{"compound": "Zn₃SSe₂", "space_group": "P3m1, No. 156", "system": "-0.5% uniaxial strain along [1-100]", "method": "DFT (PBEsol)", "mh* (harmonic average over directions) [m_e]": 0.259, "elastic strain energy [meV/atom]": 0.168, "uniaxial stress (tension positive) [GPa]": -0.416}
{"compound": "Fe3CoB4", "space_group": "Pm", "method": "RPBE", "near-Fermi-level density of states (DOS, window half-width ≈ 0.2 eV) [states/eV per atom]": 0.676, "spin polarization near the Fermi level [%]": -66.76, "largest single-site spin moment (m_max) [Bohr magnetons]": 1.357}